First-principles data

Sc3Au2AlZn3 [Cm] / DFT-HSE06 (remark: doubtful: it includes the strain energy of another functional's geometry) / energy of mixing ΔE_mix (reference states: Sc3Au2Zn4 and Sc3Au2Al4, both in space group C2/m): -10.81 meV per atom